formula & symmetry & system & functional & remark & result \\
\hline
bare Al(111) & - & band of the bend of CH bonded to two C and Ru (the 5th highest in wavenumber of 6 such; 2 modes per cell) at the reacting site after the step RuCp2 → Ru(C5H5)* + C5H5*, 1.1 nm² cell & GGA-PBEsol & such values missed their lab check in r2SCAN+rVV10; the product may have lower forms & intensity-weighted ⟨ν̃_harm⟩ 856 cm⁻¹ \\
Ru(0001), with a quarter layer of O in hcp hollows (2×2) & - & band of the skeletal bend at CH bonded to two C and Pt (mixed with the symmetric Pt-C stretch of CH3 bonded to Pt; the higher in wavenumber of 2 such; one mode per cell) at the reacting site after the step Pt(MeCp)Me3 → Pt(MeCp)Me2* + Me*, 1.0 nm² cell & rev-vdW-DF2 & such values missed their lab check in r2SCAN+rVV10; the product may have lower forms & ν̃_harm 535 cm⁻¹ \\
cubic BN & - & O-for-N substitution paired with a H interstitial, charge 0, C3v symmetry, local vibrational mode: the 2nd highest of 2, a bend or wag of H across its bond to B, 2-fold degenerate & PBEsol at r²SCAN's lattice & - & ν$_{harm}$ 1858 cm⁻¹ \\
Si(100)-(2×1), with one H on each dimer atom & - & band of the N-C stretch of CH2 bonded to C and N (mixed with the N-C stretch of CH3 bonded to N; one mode per cell) at the reacting site after the step Si-H* + Hf(NEtMe)4 → Si-NEtMe* + HfH(NEtMe)3, 1.2 nm² cell & rev-vdW-DF2 & the product may have lower forms & ν̃_harm 1153 cm⁻¹ \\
rhombohedral LaAlO$_{3}$ & - & N-for-O substitution paired with a N-for-O substitution, charge +2, C1 symmetry, local vibrational mode: the only one, mainly a stretch of N-N & RPBE at r²SCAN's lattice & its lab check passed, but had no case like this & ν$_{harm}$ 1354 cm⁻¹ \\
bixbyite In$_{2}$O$_{3}$ & No. 206 & Ge-for-In substitution paired with a Si-for-In substitution, charge +2, C1 symmetry, local vibrational mode: the 5th highest of 5 found about its light atoms, mostly of atoms other than the defect's Si & r²SCAN & its lab check passed, but had no case like this & ν$_{harm}$ 688 cm⁻¹; harmonic wavenumber for ²⁸Si → ³⁰Si isotopic substitution at the Si atom of the defect 686 cm⁻¹ \\
α-cristobalite SiO$_{2}$(101) surface with 4.9 single silanol groups per nm² & - & band of the bend of OH bonded to Hf (one mode per cell) at the reacting site after the step Hf-O-H* + Ti(OMe)4 → Hf-O-Ti(OMe)3* + MeOH (earlier: HfCl4 binds at O-H and loses Cl as HCl, then H2O replaces the grafted group's Cl with OH, releasing HCl (three times)), 1.6 nm² cell & r²SCAN+rVV10 & such values missed their lab check in r2SCAN+rVV10; the product may have lower forms; less sure, as it couples to atoms that were held & ν̃_harm 423 cm⁻¹; harmonic vibrational frequency upon H-to-D isotopic substitution 341 cm⁻¹ \\
bare Ir(111) & - & band of the Ir-Si stretch of Si bonded to three C and Ir (mixed with the skeletal bend at Si bonded to three C and Ir; one mode per cell) at the reacting site before the step Cl* + SiMe3* → SiMe3Cl (earlier: SiMe3Cl dissociates at its bond to Cl), 1.0 nm² cell & rev-vdW-DF2 & such values missed their lab check in r2SCAN+rVV10 & ν̃_harm 303 cm⁻¹ \\
wurtzite AlN & P63mc & Zr on Al's site next to interstitial H, charge 0, Cs symmetry, local vibrational mode: the highest of 3, mainly a stretch of Zr-H & RPBE at r²SCAN's lattice & - & ν$_{harm}$ 1804 cm⁻¹ \\
a-InGaZnO$_{4}$ terminated by OH at an areal density of 6.9 nm⁻² & - & band of the O-H stretch of weakly hydrogen-bonded OH bonded to Ga (one mode per cell) at the reacting site before the step O-H* + Si2Cl6 → O-Si(SiCl3)Cl2* + HCl (SiCl3 = trichlorosilyl), 1.2 nm² cell & rev-vdW-DF2 & such values missed their lab check in r2SCAN+rVV10; one small patch, and a learned potential made the glass & ν̃_harm 3661 cm⁻¹ \\
GaAs & - & Mg-for-Ga substitution paired with an O-for-As substitution, charge 0, Cs symmetry, local vibrational mode: the 2nd highest of 4 & PBEsol at r²SCAN's lattice & - & harmonic wavenumber for a supercell of 64 lattice sites with single-k-point sampling 438 cm⁻¹ \\
hydroxylated m-HfO$_{2}$(-111) with 2.3 terminal and 2.3 bridging OH groups per nm² & - & band of the bend of CH bonded to two C and Ru (mixed with the C-C stretch of CH bonded to two C and Ru; the 4th highest in wavenumber of 6 such; 2 modes per cell) at the reacting site after the step O-H* + RuCp2 → O-Ru(C5H5)* + CpH, 1.3 nm² cell & GGA-PBEsol & such values missed their lab check in r2SCAN+rVV10; the product may have lower forms & intensity-weighted ⟨ν̃_harm⟩ 985 cm⁻¹ \\
Cu2O & Pn-3m & N on O's site next to a vacancy of O, charge -1, Cs but nearly C3v symmetry, local vibrational mode: the highest of 3 & r²SCAN & its lab check passed, but had no case like this; the structure may be metastable in r2SCAN & ν$_{harm}$ 713 cm⁻¹; harmonic vibrational frequency with the defect's ¹⁴N replaced by ¹⁵N 694 cm⁻¹ \\
Ge(100)-(2×1), with one H on each dimer atom & - & band of the skeletal bend at N bonded to two C and Ge (mixed with the skeletal bend at Ge bonded to three Ge and N; the higher in wavenumber of 2 such; one mode per cell) at the reacting site after the step Ge-H* + Hf(NEtMe)4 → Ge-NEtMe* + HfH(NEtMe)3, 1.3 nm² cell & GGA-PBEsol & the product may have lower forms & ν̃_harm 349 cm⁻¹ \\
cubic diamond (C) & - & substitutional N dopant paired with a substitutional Si dopant, charge -1, Cs symmetry, local vibrational mode: the highest of 2 & RPBE at r²SCAN's lattice & - & ν$_{harm}$ 1441 cm⁻¹ \\
β-Si3N4(0001) with 6.0 NH2 and 6.0 NH per nm² & - & band of the antisymmetric N-H stretch of weakly hydrogen-bonded NH2 bonded to Si (5 modes per cell) at the reacting site before the step N-MoF5* + NH3 → N-MoF4(NH2)* + HF (earlier: MoF6 binds at N-H and loses F as HF; one surface proton had also moved), 1.5 nm² cell & r²SCAN+rVV10 & such values missed their lab check in r2SCAN+rVV10 & intensity-weighted ⟨ν̃_harm⟩ 3607 cm⁻¹; harmonic vibrational frequency upon H-to-D isotopic substitution 2658 cm⁻¹ \\
zinc-blende InP & F-43m & O on P's site next to Sn on In's site, charge 0, C3v symmetry, local vibrational mode: the highest of 2, 2-fold degenerate & PBEsol at r²SCAN's lattice & - & harmonic wavenumber for a supercell of 64 lattice sites with single-k-point sampling 398 cm⁻¹ \\
2H-MoS$_{2}$ & - & N-for-S substitution paired with a W-for-Mo substitution, 2H polytype, at the measured lattice, charge 0, Cs symmetry, local vibrational mode: the 3rd highest of 3 & GGA-PBEsol & - & ν$_{harm}$ 548 cm⁻¹ \\
clean Si$_{0.25}$Ge$_{0.75}$(001)-2×1 & - & band of the symmetric C-H stretch of CH3 bonded to Si (one mode per cell) at the reacting site after the step SiH3CH3(g) → SiH2CH3* + H* (at the two atoms of one dimer (bare Si and bare Si)), 2.5 nm² cell & r²SCAN+rVV10 & the product may have lower forms & ν̃_harm 3013 cm⁻¹; anharmonic frequency (Morse estimate) 2885 cm⁻¹; harmonic vibrational frequency upon H-to-D isotopic substitution 2163 cm⁻¹ \\
wurtzite BeO & P63mc & interstitial H next to interstitial H, charge 0, C3v symmetry, local vibrational mode: the 2nd highest of 3, mainly a rattling of the whole H2 molecule, 2-fold degenerate & HSE06 at r²SCAN's lattice & - & ν$_{harm}$ 1514 cm⁻¹ \\
HfZrO$_{4}$ & No. 7 & W-for-Hf substitution paired with a native O interstitial, polar orthorhombic phase, Hf and Zr in alternate (001) planes, charge +2, at a 3-fold site of O, C1 symmetry, local vibrational mode: the only one, mainly a stretch of O-O & RPBE at r²SCAN's lattice & its lab check passed, but had no case like this & ν$_{harm}$ 913 cm⁻¹ \\
hydroxylated alpha-Al$_{2}$O$_{3}$ (0001) carrying 15.3 × 10¹⁴ bridging OH/cm² & - & band of the O-H stretch of hydrogen-bonded OH bonded to two Al (the lower in wavenumber of 2 such; one mode per cell) at the reacting site before the step O-H* + O-HfCl3* → (O)2HfCl2* + HCl (earlier: HfCl4 binds at O-H and loses Cl as HCl), 1.4 nm² cell & GGA-PBEsol & such values missed their lab check in r2SCAN+rVV10 & ν̃_harm 3418 cm⁻¹ \\
clean Mo(110) & - & band of the antisymmetric C-H stretch of CH3 bonded to Si (2 modes per cell) at the reacting site before the step F* + SiMe3* → SiMe3F (earlier: SiMe3F dissociates at its bond to F), 1.1 nm² cell & r²SCAN+rVV10 & such values missed their lab check in r2SCAN+rVV10 & intensity-weighted ⟨ν̃_harm⟩ 3085 cm⁻¹; anharmonic frequency (Morse estimate) 2956 cm⁻¹; harmonic vibrational frequency upon H-to-D isotopic substitution 2280 cm⁻¹ \\
GaN & - & Be-for-Ga substitution paired with a F interstitial, charge 0, C1 symmetry, local vibrational mode: the 3rd highest of 5, in a phonon gap & PBEsol at r²SCAN's lattice & its lab check passed, but had no case like this & ν$_{harm}$ 457 cm⁻¹ \\